- orthorhombic strontium zirconium oxide (space group Pnma), +1% (001) biaxial strain: r2SCAN+D3(BJ)-ATM+SOC calculated E_g^dir 4.262 eV